{"formula": "amorphous Ga-Zn-O with Ga:Zn = 5:1", "case": "O atom (bonded to 2 Ga and 1 Zn; 3.51 Å from the defect) at an O vacancy (charge +2; the missing O was bonded to 2 Ga and 1 Zn; nearest metals Ga at 1.8 Å, Zn at 2.4 Å, Ga at 2.5 Å, Ga at 3.2 Å and Ga at 3.5 Å)", "xc": "LAK on r2SCAN geometries", "remark": "such values missed their lab check; a learned potential made the glass", "C_Q(¹⁷O) [MHz]": -5.49}
{"formula": "amorphous In-Ga-Zn oxide (In:Ga:Zn = 2:3:1)", "case": "O atom (bonded to 1 In, 1 Ga and 1 Zn; 3.01 Å from the defect) at an O vacancy with one H 3.9 Å away (charge -1; as H on metal; the missing O was bonded to 1 In, 2 Ga and 1 Zn; the metals nearest to the vacant site are Zn at 1.5 Å, Ga at 1.8 Å, Ga at 2.1 Å, Zn at 2.6 Å and In at 3.6 Å)", "xc": "LAK on r2SCAN geometries", "remark": "such values missed their lab check; a learned potential made the glass; metals trap two of the electrons, and in HSE06 such forms are almost never as stable as charge +1; the sign means little, as η is near 1", "C_Q(¹⁷O) [MHz]": 4.12}